Calculated properties

| Crystal | Symmetry | System | Method | Average volume per atom [Å^3/atom] |
|---|---|---|---|---|
| Ge1 Mg1 V1 | P4/nmm | at 4 gigapascals | PET-MAD-S 1.6 (machine-learned potential) | 16.2 |
| Au7 Pd1 | Fm-3m | - | EAM (force field) | 16.7 |